DFT results

ωB97M-V//PBE0-D3(BJ) gives the gas-phase reaction CoCl2(PMe3) → CoCl2 + PMe3 (remark: this method missed its lab check; a ground state's spin is unsure) a bond dissociation enthalpy at 298 K of 118.0 kJ/mol, a Gibbs energy of reaction at 298 K and 1 bar of 80 kJ/mol, a Gibbs energy of reaction at 500 K and 1 bar of 52 kJ/mol and a Gibbs energy of reaction at 700 K and 1 bar of 24 kJ/mol. RPBE on r2SCAN+rVV10 geometries predicts that Ir single atom + V_S(top) in free-standing GaS monolayer (remark: not checked against measurements; a trap on the path costs more to leave; from below, a trap on the path costs more to leave; the highest hop lies on one face, not in the crossing) has a barrier to pass through the sheet from where it lands (from above) of 3.47 eV and a barrier to pass through the sheet from where it lands (from below) of 0.16 eV. harmonic transition-state theory on r2SCAN+rVV10//rev-vdW-DF2 predicts that the reaction CH3* → CH2* + H* on Ir(211) (remark: the same calculation in rev-vdW-DF2 missed its lab check on barriers) has a log10 of the forward rate constant in s⁻¹ (200 °C) of 12.2, a log10 of the forward rate constant in s⁻¹ (300 °C) of 12.4, a log10 of the forward rate constant in s⁻¹ (400 °C) of 12.5 and a log10 of the backward rate constant in s⁻¹ (300 °C, per site at unit coverages) of 7.6. HSE06 on r2SCAN geometries gives shear displacement of 1/3[-1-123] across the (11-22) slip plane in Si (P63/mmc) (glide plane in the 1.23 Å interlayer gap) (remark: not checked against measurements; the cell has little or no gap) a unstable stacking fault energy (relaxed only along the normal) of 2597 mJ/m². rev-vdW-DF2 with HSE06 band edges predicts that platinum replacing zinc in GaInO4Zn (R3m) (Δμi = 0 for all elements, relative to the elemental phases) (remark: not checked against measurements) has a formation energy with Fermi level in mid gap of 3.79 eV and a most stable charge with Fermi level in mid gap of 1 e. harmonic transition-state theory on RPBE//rev-vdW-DF2 predicts that *Al(C2H5)Cl2 → *Al(C2H5)Cl + *Cl on the Al/Ir-terminated IrAl(110) facet has a log10 of the forward rate constant in s⁻¹ (200 °C) of 9.2, a log10 of the forward rate constant in s⁻¹ (300 °C) of 9.9, a log10 of the forward rate constant in s⁻¹ (400 °C) of 10.3, a log10 of the backward rate constant in s⁻¹ (300 °C, per site at unit coverages) of 9.9 and a log10 of the reaction probability per collision from the gas (300 °C) of -0.7. PBEsol with a finer k-mesh on r2SCAN+rVV10 geometries predicts that a short-circuited capacitor of (100)-oriented tetragonal Hf0.5Zr0.5O2 (space group P42/nmc) with (110)-oriented tungsten electrodes (8 cation planes thick, ordered alloy, clamped to the polar phase's lattice, pseudocubic indices, fourfold axis in the plane along the polar phase's long axis, bcc W strained to fit the film, abrupt single-domain model) (remark: the same calculation in HSE06 missed its lab check) has an electron barrier (mean of both interfaces) of 0.93 eV and a hole barrier (mean of both interfaces) of 3.33 eV. r2SCAN+rVV10 predicts that Hf0.5Zr0.5O2:Gd (Pca2₁, 6.25% cation-site substitution, 1.56% of O sites vacant for charge balance) (no applied stress, one quasirandom Hf15Zr15Gd2O63 supercell, single-domain homogeneous reversal by way of the T phase (P4_2/nmc)) (remark: the tetragonal structure is distorted) has a mean travel of the anions relative to the cations of 0.535 Å and an effective charge of an anion over its travel of -1.96 e. ωB97M-V/C-PCM//B3LYP-D4 predicts that the aqueous oxidation of the Si-P bond of SiH2(OH)-PH2 (a cluster model of phosphorus-doped silicon) by H2O2 (3 extra explicit H2O, [etchant] = 1 M, multistep oxidation, not the lowest path found) (remark: this method missed its lab check; probably too high, as this functional overestimates saddles with a long O-O bond) has a Gibbs energy barrier at 25 °C (largest rise from the reactants or any minimum reached first) of 121.7 kJ/mol. DFT (PBEsol) gives HfO2 in the monoclinic P21/c phase (εxx = εyy = -3% referred to the polar phase's (111) plane, this phase's own lowest-energy orientation) (remark: not checked against measurements; the monoclinic phase is strongly distorted) an energy relative to the polar Pca21 film of -22.3 meV per formula unit. ωB97M-V//ωB97X-D3(BJ) gives the gas-phase reaction Al(CH3CH(CH3)O)(CH3)2 + Si(OH)(NH2)3 → Al(CH3CH(CH3)O)(OSi(NH2)3)(CH3) + CH4 (second reactant: a molecular model of a silanol on nitride; surface modeled: silicon nitride) a Eckart tunneling factor at the highest transition state (100 °C) of 1, a Eckart tunneling factor at the highest transition state (200 °C) of 1, a Eckart tunneling factor at the highest transition state (300 °C) of 1 and a Eckart tunneling factor at the highest transition state (400 °C) of 1. DFT (PBEsol) gives the band of the symmetric Mo-Cl stretch of Cl bonded to Mo (one mode per cell) at the reacting site after the step N-H* + MoCl5 → N-MoCl4* + HCl on β-Si3N4(0001) covered with NH2 (6.0 nm⁻²) and NH (6.0 nm⁻²) (A_cell = 1.5 nm²) (remark: the product may have lower forms) a mean length of the stretching bonds of 2.336 Å. rev-vdW-DF2//r2SCAN+rVV10 gives an inhibitor layer of 1-hexyne (bound by BuCCH → C6H9* + ½ H2) on bare Cu(111) (1.48 nm² cell) (remark: r2SCAN+rVV10 missed its lab check on layers' densities and losses) a saturation coverage (until sites run out or further molecules gain over 0.8 eV less than the first) of 6.1 molecules per nm². rev-vdW-DF2//r2SCAN+rVV10 predicts that tetrakis(tert-butoxo)hafnium adsorbed on a full inhibitor layer of butanal (bound by butanal → C4H7O* + ½ H2; 4.0 per nm²), less one molecule per cell, on bare W(110) surface (slab cell with a surface area of 1.48 nm²) (remark: not checked against measurements) has a molecular adsorption energy (negative if bound) of -0.95 eV. ωB97M-V//ωB97X-D3(BJ) predicts that the gas-phase dissociation BCl2(NCO)⁺ → BCl(NCO)⁺ + Cl (remark: not checked against measurements) has a dissociation energy at 0 K of 0.74 eV. DFT (r2SCAN) predicts that interstitial nitrogen in a monoclinic HfO2(001) stack between TaC(001) electrodes (separation of 2.0 Å from the electrode's top atomic plane facing interface 1, areal concentration 7.5×10¹³ cm⁻²) (remark: one site in one model; the defect moves or rebonds away from this site; another form of the defect shifts it differently; only its sign was checked against measurements) has a shift of the electron barrier (positive if the effective work function rises) of 0.41 eV. PBE0-D3(BJ) gives the gas-phase reaction [ZnCl(OAc)]2 → 2 ZnCl(OAc) (remark: not checked against measurements) a dissociation enthalpy at 298 K of 112.4 kJ/mol and a reaction entropy at 298 K and 1 bar of 183 J/(mol K). hybrid DFT (HSE06) gives an added F atom (bonded to 1 In at 2.11 Å; 2.6 Å into the amorphous In3GaZn2O8 from the interface) at an O vacancy with added F (charge +1; 2.6 Å into the amorphous In3GaZn2O8 from the interface) in a stack of bilayer of a-Al2O3 on top of a-In3GaZn2O8 (remark: one small model of the interface) an intrinsic-atomic-orbital (IAO) charge of F (ground state) of -0.54 e. r2SCAN + dilute-defect thermodynamics predicts that a silicon self-interstitial in RuSi (Pm-3m) (remark: not checked against measurements; may not be converged with the cell's size) has an effective formation energy at low temperature (stoichiometric crystal) of 6.52 eV. DLPNO-CCSD(T)/CBS//B3LYP-D4 plus ωB97M-V/SMD solvation with no outer waters gives the binding of neutral C4H7NO4 to [Ti(OH)4(H2O)2] in water yielding [Ti(C4H5NO4)(OH)2(H2O)] and 3 H2O (ligand, in any protonation state: iminodiacetate) (remark: not checked against measurements, and ωB97M-V/SMD's mean absolute error on binding constants is 8.1 log units) a log10 of the equilibrium constant at 25 °C of 16.7. CCSD(T)//PBE0-D3(BJ) gives the gas-phase reaction Rh(EtCp)(cod) → Rh(cod) + EtCp (cod: 1,5-cyclooctadiene) (remark: not checked against measurements) a reaction enthalpy at 298 K of 417.2 kJ/mol. DFT (r2SCAN) predicts that interstitial H in amorphous In-Ga-Zn oxide (In:Ga:Zn = 1:2:1) (mean over O sites bonded to 3 Ga) (remark: a learned potential made the glass; not checked against measurements) has an energy relative to the average O site (charge +1) of 0.10 eV. r2SCAN-D4//rev-vdW-DF2 predicts that solid Ga(C14H26N3)(Et)2 (C14H26N3 has SMILES CC(C)(C)NCc1ccc(CNC(C)(C)C)[n-]1) (molecular crystal, space group P21/c, 4 formula units per primitive cell, hypothetical packing copied from the Al analogue) (remark: the same calculation in rev-vdW-DF2 missed its lab check on differences between like compounds; the molecule's bonding changes as it leaves the crystal) has a static sublimation energy (no vibrations) of 140.1 kJ/mol, a sublimation enthalpy at 298 K (estimated as the static energy minus 2RT) of 135.1 kJ/mol and a D4 dispersion part of the static sublimation energy of 84.6 kJ/mol. scalar-relativistic MP2 predicts that an isolated pair of neutral Ne and Sc atoms (lowest electronic state found, relative to the separate atoms) (remark: not checked against measurements) has an interaction energy (0.4 Å apart) of 966.7 eV, an interaction energy (0.45 Å apart) of 712.2 eV, an interaction energy (0.5 Å apart) of 519.1 eV, an interaction energy (0.6 Å apart) of 284.7 eV, an interaction energy (0.7 Å apart) of 167.4 eV and an interaction energy (0.8 Å apart) of 105.8 eV.